First-principles data

formula; case; method; remark; desorption rate constant at 200 °C, log10(k/s⁻¹); desorption rate constant at 300 °C, log10(k/s⁻¹); desorption rate constant at 400 °C, log10(k/s⁻¹)
Al(acac)(CH3)2 adsorbed on Al-terminated Ni2Al3(10-11); acac: acetylacetonate; detailed balance with unit sticking on rev-vdW-DF2; this method missed its lab check on binding energies; -8.3; -3.3; 0.2
N2* on Al-terminated NiAl(100); -; detailed balance with unit sticking on optB88-vdW//rev-vdW-DF2; the same calculation in rev-vdW-DF2 missed its lab check on binding energies; 5.5; 7.4; 8.7
cyclo-CH2CH2CH2CH2CHCH adsorption structure on Ir(100); -; detailed balance with unit sticking on rev-vdW-DF2; this method missed its lab check on binding energies; -1.5; 1.8; 4.1
Hacac on Rh(100); Hacac: acetylacetone (enol); detailed balance with unit sticking on r²SCAN+rVV10//rev-vdW-DF2; the same calculation in rev-vdW-DF2 missed its lab check on binding energies; -8.2; -3.4; 0.0
SiHF3(ads) on CoSi2(110) with Co/Si termination; -; detailed balance with unit sticking on r²SCAN+rVV10//rev-vdW-DF2; the same calculation in rev-vdW-DF2 missed its lab check on binding energies; 12.5; 12.9; 13.1
CF3CHCHC(CF3)O on the (101) face of Al/Cu-terminated θ-CuAl2; -; detailed balance with unit sticking on r²SCAN+rVV10//rev-vdW-DF2; "the same calculation in rev-vdW-DF2 missed its lab check on binding energies; the surface itself rearranges"; -7.3; -2.7; 0.5